Calculated properties

Q: What does HSE06 hybrid DFT give for neutral In on the Sc site (InSc) in tetragonal MgSc2InN (magnesium scandium indium nitride) (space group No. 123) (30-atom cell, from the pure elements) (remark: doubtful: it includes the strain energy of another functional's geometry)?
A: The ΔEf is 3.18 eV.

Task: estimate the PBEsol+SOC result for the (0001) face of trigonal intermetallic CoNi2 (space group No. 164) (18.0 Å film).
Answer: net magnetization 1.01 μB/atom

Q: What does HSE06 hybrid DFT give for substitutional P on the Te site (PTe) (site 1 of 2) in monoclinic ordered CdSe0.6Te0.4 (space group No. 8) (1 in 6)?
A: The calculated highest occupied to lowest unoccupied eigenvalue gap is 0.000 eV.

Q: What does DFT (PBEsol) give for MnPdNiGa (space group I-4m2)?
A: The DOS within ~0.4 eV of EF is 0.461 states/eV per atom, the spin polarisation near the Fermi level is -12.19 % and the largest local magnetic moment (spin contribution) is 3.500 μ_B.

Task: estimate the HSE06 hybrid DFT result for tetragonal intermetallic Hf4AgPd3Cu4 (space group No. 107).
Answer: ΔHf -0.47 eV/atom

Task: estimate the HSE06 hybrid DFT result for substitutional Zn on the Mn site (ZnMn) (site 1 of 2) in rhombohedral RuMn3S6 (ruthenium manganese sulfide) (space group No. 148) (1 in 9) (remark: not the ground state).
Answer: DOS within ~0.4 eV of EF 0.270 states/eV per atom, spin polarisation near the Fermi level 98.95 %, net magnetic moment of the simulation cell (spin only) 28 μ_B and largest local magnetic moment (spin contribution) 4.139 μ_B

Task: estimate the DFT-LDA result for the (100) face of monoclinic CdC4N2H4Cl2 (space group No. 12) (5.8 Å film).
Answer: E_vac − E_CBM 4.24 eV

Q: What does DFT-LDA give for monoclinic Sn2PtS6 (tin platinum sulfide) (space group No. 12)?
A: The electron band mass is 0.43 m_e.

Q: What does r2SCAN meta-GGA give for substitutional P on the Se site (PSe) in tetragonal Al2GeSe (space group No. 122) (1 in 10)?
A: The unit-cell edge length a is 5.706 Å, the c is 11.54 Å, the average distance from the impurity site to the 4 nearest atoms is 2.387 Å and the relative change in mean atomic volume is -0.657 %.

Q: What does DFT (PBEsol) give for a film with its surfaces parallel to the (100) planes of intermetallic HfPd2Au6 (about 12 Å thick (on the ordered crystal's own axes))?
A: The unit-cell edge length a is 3.969 Å, the b-axis lattice constant is 6.485 Å, the nearest-neighbor distance averaged over all atoms is 2.780 Å and the vertical distance between the top and bottom atoms is 10.56 Å.

Q: What does HSE06 hybrid DFT give for a neutral Te-on-Si antisite in Sc8Si3Te4Se (space group R-3m) (32-atom cell)?
A: The DOS within ~0.4 eV of EF is 0.328 states/eV per atom.

Task: estimate the HSE06 hybrid DFT result for the (311) face of cuprite (Cu2O) (6.4 Å film).
Answer: E_vac − E_CBM 3.59 eV
In the lab, Cu2O (cuprite, Pn-3m) shows an electron affinity of 3.1 eV (300 K, approximate value).

Task: estimate the MS1 result for the (110) face of orthorhombic CaY2Se4 (calcium yttrium selenide) (space group No. 74) (11.6 Å film).
Answer: calculated band gap 2.10 eV

Q: What does r2SCAN meta-GGA give for a (110) film of Mg2Sc2MnS6 (about 10 Å thick (on the ordered crystal's own axes))?
A: The ionization potential is 5.30 eV.

Q: What does rSCAN give for substitutional P on the C site (PC) (site 4 of 8) in trigonal TiSi3C4 (space group No. 156) (12.5% P) (remark: doubtful)?
A: The net magnetic moment of the simulation cell (spin only) is 0.014 μ_B and the largest local magnetic moment (spin contribution) is 0.106 μ_B.

Task: estimate the DFT-LDA result for neutral S on the Te site (STe) (site 2 of 2) in orthorhombic TeS (space group No. 19) (32-atom cell, S-rich) (remark: doubtful: it includes the strain energy of another functional's geometry).
Answer: ΔEf -0.06 eV

Q: What does DFT (PBEsol) give for tetragonal intermetallic Ta2TiNb12 (space group No. 87)?
A: The cell volume per atom is 17.4 Å³/atom.

Q: What does HSE06 hybrid DFT give for the (10-10) surface of LaAuS2 (space group R-3m) (7.7 Å film)?
A: The calculated smallest valence-to-conduction band gap at the same k-point is 0.697 eV.

Q: What does rev-vdW-DF2 give for the (001) face of monoclinic intermetallic NbV6Mo2 (space group No. 12) (8.7 Å film)?
A: The calculated band gap is 0.00 eV.

Q: What does HISS give for the (110) face of monoclinic K3BP2 (space group No. 15) (6.2 Å film)?
A: The calculated smallest valence-to-conduction band gap at the same k-point is 2.169 eV.

Q: What does r2SCAN meta-GGA give for ZrMnPt2 (space group I4/mmm)?
A: The DOS within ~0.2 eV of EF is 0.539 states/eV per atom, the average Fermi velocity is 4.520 10⁵ m/s, the spin polarisation near the Fermi level is -34.90 % and the largest local magnetic moment (spin contribution) is 4.096 μ_B.

Q: What does r2SCAN meta-GGA give for orthorhombic Fe5Co6Si (iron cobalt silicide) (space group No. 71)?
A: The unit-cell edge length a is 4.001 Å, the b-axis lattice constant is 5.638 Å and the c is 12.02 Å.

Task: estimate the HSE06 hybrid DFT result for monoclinic Na6H2Cl3F (space group No. 8).
Answer: calculated density 2.000 g/cc, nearest-neighbor distance averaged over all atoms 2.493 Å, unit-cell edge length a 19.18 Å, b-axis lattice constant 3.697 Å, c 6.589 Å and angle β between the conventional lattice vectors a and c 109.4 °

Q: What does DFT (PBEsol) give for a film with its surfaces parallel to the (110) planes of intermetallic Ba5Mg4Ga (about 9 Å thick ({110} on the underlying cubic axes), with Al for the outermost Ga)?
A: The nearest-neighbor distance averaged over all atoms is 3.540 Å, the vertical distance between the top and bottom atoms is 6.140 Å and the nearest-neighbour distance from a substitution site to the rest of the slab is 3.369 Å.